First-principles data

Formula	Space group	System	Method	Result	measured
Rb6BaBi4Hf4O18	P2/m	-	r²SCAN	elastic shear modulus 30 GPa; E 74 GPa	-
nickel hydride Ni7H8	Fm-3m	-	r²SCAN	elastic shear modulus 78 GPa; E 206 GPa	-
TlSi18As6	P-31m	-	r²SCAN	V/N 24 Å^3/atom	-
W7Fe12Ga6	R-3m	-	r²SCAN, with faces that a learned potential relaxed and DFT didn't	E_form of a 5 nm particle from MLFF-relaxed slabs not re-relaxed in DFT 0.300 eV atom⁻¹	-
LaYS4	P21	-	rev-vdW-DF2	V/N 21 Å^3/atom	-
NaBi3O3SICl	P21/m	-	r²SCAN+rVV10	density ρ 7.12 g/cm³; energy above the convex hull of competing phases 21 meV atom⁻¹; cohesive energy 3.61 eV atom⁻¹	-
Be2SeS	Pna21	phosphorus replacing sulfur (PS)	r²SCAN, against HSE06's band edges	acceptor level above the VBM 1.16 eV; depth of the defect's deepest level from the nearer band edge 1.16 eV; peak position of the acceptor luminescence band 2.76 eV; classical carrier capture barrier ΔE_b 4.57 eV	-
rhodium molybdenum telluride RhMoTe4	Pmn21	-	r²SCAN+D4	formation energy from the elements -0.3 eV atom⁻¹	-
cesium aluminum telluride CsAlTe2	C2/c	-	HSE06	calculated VBM–CBM gap 2.8 eV	-
FeAsO4·H2O	C2/c	element: Li	r²SCAN+U	average binding energy per Li atom in the voids 2.90 eV; average Li intercalation voltage 2.90 V; volumetric strain ΔV/V_0 due to filling with Li 4.0 %; number of Li atoms inserted per formula unit 0.5; energy of the Li-filled structure relative to competing phases 29 meV atom⁻¹	-
SiBAsO6	P212121	-	r²SCAN+rVV10	formation energy from the elements -2.2 eV atom⁻¹	-
PdAl5F18	P-1	-	r²SCAN	density ρ 3.69 g/cm³; energy above the convex hull of competing phases 30 meV atom⁻¹; cohesive energy 5.02 eV atom⁻¹	-
lanthanum nickel germanide LaNiGe3	I4mm	-	r²SCAN	calculated VBM–CBM gap 0.0 eV	-
potassium tin oxide K2Sn2O3	Pmna	-	r²SCAN+rVV10	density ρ 4.20 g/cm³; energy above the convex hull of competing phases 8 meV atom⁻¹; cohesive energy 4.10 eV atom⁻¹	K2Sn2O3 (rhombohedral, R-3m): density = 3.98 g/cm³
Ba-Sr-Ag compound BaSr3Ag4	Pm	(100) facet	r²SCAN	surface energy γ 0.5 J/m2	-
matlockite-type bismuth oxide bromide	-	-	LDA	density ρ 8.52 g/cm³; energy above the convex hull of competing phases -106 meV atom⁻¹	density = 8.082 g/cm³ (tetragonal, 288 K)
MoSi2-type OsAl2	-	-	r²SCAN+rVV10	compression modulus 209 GPa	-
W3TeS5	Pm	-	an optimally tuned hybrid with spin-orbit coupling	calculated VBM–CBM gap 1.2 eV	-
CsRh4GeSiAs	P4/nmm	-	r²SCAN	net spin moment 0.0 μ_B/atom	-
lithium plutonium zirconium nitride Li6PuZr2N6	P-31m	-	HSE06	calculated minimum direct energy gap 2.53 eV; calculated band gap with SOC 2.30 eV	-
L11 NiCu	R-3m	-	r²SCAN	elastic shear modulus 81 GPa; E 213 GPa	Cu0.5Ni0.5 (alloy, Fm-3m): Young's modulus = 200 GPa (film, homogeneous annealed foil, (111) texture, in-plane, microtensile test)
Na4CuSc2In3ZrS12	C2/m	-	r²SCAN+rVV10	V/N 20 Å^3/atom	-
indium gallium aluminum oxide InGa2AlO6	C2/m	ion: H, by: interstitial, directions: 1	r²SCAN (on a learned potential's structures, which DFT didn't relax again where its forces were small, with any size correction from that potential's own relaxations)	E_m (H_i, lowest-barrier path) 0.14 eV	-
Ho-Pt-Tl compound Ho4PtTl	F-43m	-	r²SCAN	V/N 26 Å^3/atom	-
LiNdW2O8	I-4	-	r²SCAN	formation energy from the elements -2.7 eV atom⁻¹	-
HgZnSbI	Pmma	-	HSE06+D3	calculated minimum direct energy gap 1.95 eV; calculated band gap with SOC 1.84 eV; density ρ 6.52 g/cm³; energy above the convex hull of competing phases 57 meV atom⁻¹	-
iron rhodium iridium germanide FeRhIrGe	I-4m2	-	r²SCAN	elastic shear modulus 76 GPa; E 206 GPa	-
zirconium tantalum gallium carbide Zr3Ta2Ga3C	P63/mcm	(0001) facet	PBEsol	surface energy γ 2.4 J/m2	-
LaTaO4	Pna21	-	HSEsol, of the electrons alone, at long wavelengths	refractive index n 2.106; birefringence magnitude 0.049	-
CaNdNiTaO6	P-1	-	HSE06, on the structure from r²SCAN+U, of the electrons alone, at long wavelengths	birefringence magnitude 0.040; refractive index n 2.068	-
Sc3SiSb	P4/nmm	(001) surface	the study of adsorption in HSE06+D4 (starting from r²SCAN's structures)	HSE06+D4 adsorption energy of oxygen -0.25 eV	-
Y15Ga3TeS11(11-3) surface	P1	-	RPBE	adsorption energy of intact NH3 (RPBE) -0.74 eV	-